Simulation summary

With revTPSS, we obtain for the (010) face of O3PbS [#11] (10.6 Å film) (remark: doubtful: it includes the strain energy of another functional's geometry) a surface formation energy of 0.31 J/m². With PBEsol+DMFT, we obtain for Fe substituting for Co in HCoOCl [P63mc] (5.56% Fe) a max. long-lived d moment (PM state) of 3.863 μB and an instantaneous d-shell moment (maximum over sites) of 3.880 μB. Calculations on Mn substituting for Ir (site 1 of 2) in TaIr [Pmma] (1 in 12) with hybrid DFT (HSE06) yield a substitutional energy of 3.25 eV. With r2SCAN+D3(BJ), we obtain for HfS3SnTe [#8] a length of lattice vector a of 25.43 angstrom, a b-axis length of 3.753 angstrom and a lattice parameter c of 6.456 angstrom. With HISS, we obtain for the (001) surface of Na3ScF6 [P21/c] (4.1 Å film) a valence band maximum below the vacuum level of 9.59 eV. Calculations on lithium on the silicon site (site 1 of 2) in coesite (O2Si) (1 in 8) with DFT-PBEsol yield a total spin magnetic moment of the cell of 3 μB and a maximum atom-resolved spin moment of 0.570 μB. With MACE-MPA-0 (machine-learned potential), we obtain for a neutral antimony antisite on the copper site in C2CuSbSc4 [#187] (32-atom cell, from the pure elements) an energy of formation of -2.16 eV. Calculations on the (100) face of AlCaIr2Nb [#119] (4.1 Å film) with SG4 yield a near-Fermi-level density of states (DOS, window half-width ≈ 0.2 eV) of 0.837 states/eV per atom. With DFT-PBEsol, we obtain for the (010) face of CdCu2S3SeSi [#8] (3.9 Å film) a surface formation energy of 0.52 J/m². With DFT (r2SCAN), we obtain for titanium on the zirconium site (7-fold site) in Te4Zr5 [#87] (1 in 15) a substitutional energy of 0.53 eV. With DFT (LDA), we obtain for sulfur on the tellurium site (next to 3 In) in GaIn3Se3Te [#8] (1 in 6) (remark: doubtful: it includes the strain energy of another functional's geometry) a substitutional energy of -1.00 eV. Calculations on the (11-20) face of FeO6RuSr [#149] (5.0 Å film) with r2SCAN+rVV10 yield a magnetic moment per atom of 0.44 μB per atom.